Compound & Space group & Theory & Calculated energy band gap [eV] \\
\hline
orthorhombic PdBr2Cl & Immm & HSE06 & 0.0 \\